First-principles data

* C at the Σ3 (112)[1-10] symmetric tilt grain boundary (coherent twin) in bcc W, interstitial, 8.13 solute atoms per nm²: r2SCAN + Landauer transport (remark: this method missed its lab check on pure metals' clean boundaries; may not be converged) solute-induced increase in specific grain boundary resistance 0.604 fΩ m², specific resistance 1.60 fΩ m², average electron reflection coefficient 57.2 %, Landauer G/A 0.3579 ×10¹⁵ S/m²
* atomic Rh adsorbed on Al/Rh-terminated RhAl(110) precovered with 3.0 Cl per nm², 1.01 nm² cell: optB88-vdW//rev-vdW-DF2 (remark: the same calculation in rev-vdW-DF2 missed its lab check on clean surfaces) ΔE$_{f}$ (reference: Rh(s)) 0.99 eV, adsorption energy penalty vs. the clean surface (positive = weaker binding) 0.07 eV
* gaseous MoF5(hmds), name: (bis(trimethylsilyl)amido)pentafluoromolybdenum: ωB97M-V//ωB97X-D3(BJ) E(anion, optimized) − E(anion, neutral geometry) -0.61 eV
* (110) face of In$_{0.5}$Ga$_{0.5}$As with no adsorbed species, recoil ejection of In from the surface, In bound to the surface by 3 In-As bonds and 0.71 Å lower than the top atom of the slab, kicked 50° off the outward normal along a random unobstructed azimuth, 1.46 nm² lateral cell, 0 K: RPBE on r2SCAN geometries (remark: not checked against measurements) unrelaxed removal energy of neutral In (all atoms fixed) 4.43 eV
* molybdenum (Mo) [Im$\bar{3}$m, cubic], cleavage along a (100) plane doped with Ag at Mo sites, Ag coverage 2.52 atoms nm⁻² or 1 per 4 primitive 1×1 cells, no net cell charge, cleavage through a 1.58 Å interlayer gap: DFT-r2SCAN (remark: this method missed its lab check; r2SCAN probably overstates the clean faces' magnetism) change in relaxed ideal work of fracture per Ag atom (energy at the new surface minus that in the bulk, negative if embrittling) -2.83 eV, change in relaxed work of separation ΔW$_{sep}$/W$_{sep}$,0 relative to the pure crystal -16.8 %
* β-ZrF4(-111), ligand transfer F* + Zn(C2H5)2 → C2H5* + ZnF(C2H5), which hands C2H5 to a top Zr atom (originally bonded to 6 F), 1.80 nm² cell: RPBE//r2SCAN+rVV10 (remark: not checked against measurements; the product has a lower form) ΔE (separated reactants → separated products) 1.73 eV, desorption energy of the volatile product 0.58 eV
* adsorbed layer of B atoms on Rh(100), 1.16 nm² surface supercell: RPBE//rev-vdW-DF2 average formation energy per adsorbate at a coverage of 0.9 nm⁻², relative to gas-phase BH$_{3}$ and H$_{2}$ -2.02 eV, average formation energy per adsorbate at a coverage of 2.6 nm⁻², relative to gas-phase BH$_{3}$ and H$_{2}$ -2.00 eV, average formation energy per adsorbate at a coverage of 5.2 nm⁻², relative to gas-phase BH$_{3}$ and H$_{2}$ -1.88 eV, average formation energy per adsorbate at a coverage of 7.7 nm⁻², relative to gas-phase BH$_{3}$ and H$_{2}$ -1.76 eV
* rock-salt magnesia, Mg vacancy adjacent to a B atom occupying a Mg lattice site, charge -1, Cs symmetry, local vibrational mode: the 3rd highest of 4, mainly a stretch of O-B: DFT-r2SCAN fraction of the mode's kinetic energy on one O atom 1.46 Å from the defect B atom 0.36, mode kinetic energy fraction on O at 1.39 Å from the defect B atom (higher value of 2 such neighbors) 0.25, kinetic energy distribution (KED) fraction for the more weakly contributing of 2 O atoms located 1.39 Å from the defect B 0.24, kinetic energy distribution (KED) fraction for the B atom in the defect 0.11